Simulation summary

amorphous SiO2 of ordinary density, built by bond switching, one NH3 molecule, at one cell's lowest site, centred 2.36 Å from the nearest atom of the undisturbed glass, closest contact N to Si 2.00 Å, at rest by r2SCAN+rVV10 (remark: the glass is a bond-switching model) → highest harmonic frequency of the guest (host atoms fixed) 3560 cm^-1, 2nd highest harmonic frequency of the guest (host atoms fixed) 3530 cm^-1, harmonic wavenumber ν̃ of the 3rd highest guest mode in a rigid glass matrix 3430 cm^-1, harmonic vibrational frequency of the guest's 4th highest mode with the glass atoms frozen 1610 cm^-1, harmonic vibrational frequency of the guest's 5th highest mode with the glass atoms frozen 1590 cm^-1, harmonic vibrational frequency of the guest's 6th highest mode with the glass atoms frozen 1300 cm^-1
a-Si4O5N2, one Xe atom, lowest-energy interstitial site of one cell, centre 3.17 Å from the nearest pristine host atom, shortest contact with the host Xe···O 3.25 Å, static configuration by r2SCAN+rVV10 (remark: a learned potential made the glass) → highest harmonic frequency of the guest (host atoms fixed) 70 cm^-1, 2nd highest harmonic frequency of the guest (host atoms fixed) 60 cm^-1, harmonic wavenumber ν̃ of the 3rd highest guest mode in a rigid glass matrix 50 cm^-1
amorphous porous organosilicate (SiCOH) with a 2:3 molar ratio of methyl groups to silicon (Si27C18O45H54 structural model), one Ar atom, lowest-energy interstitial site of one cell, centre 2.88 Å from the nearest pristine host atom, shortest contact with the host Ar···H 3.01 Å, static configuration by r2SCAN+rVV10 (remark: the glass is a bond-switching model) → highest harmonic frequency of the guest (host atoms fixed) 40 cm^-1, 2nd highest harmonic frequency of the guest (host atoms fixed) 30 cm^-1
a-C:H (36 at.% H, C96H54), one Ne atom, at the barrier top, within the 26-membered carbon ring at a single cell's bottleneck, centred 1.43 Å from the nearest atom of the undeformed glass, tightest contact 1.92 Å from Ne to H by r2SCAN+rVV10 (remark: the glass is a bond-switching model) → highest harmonic frequency of the guest (host atoms fixed) 360 cm^-1, 2nd highest harmonic frequency of the guest (host atoms fixed) 220 cm^-1